Computed values

Calculations on a shorted capacitor of wurtzite Al0.67Sc0.33N (0001) on Pt(111) and under Ti-ended TiN(111) (8 cation planes thick, ordered alloy with zigzag chains of the rarer cation, fcc Pt and rock-salt TiN strained to fit the film, abrupt single-domain model) with r2SCAN+rVV10 (remark: not checked against measurements) yield a lower principal strain of the bottom electrode to fit the film (positive if tensile) of 1.3 %, a higher principal strain of the bottom electrode to fit the film (positive if tensile) of 1.8 %, a lower principal strain of the top electrode to fit the film (positive if tensile) of -5.6 % and a higher principal strain of the top electrode to fit the film (positive if tensile) of -5.1 %.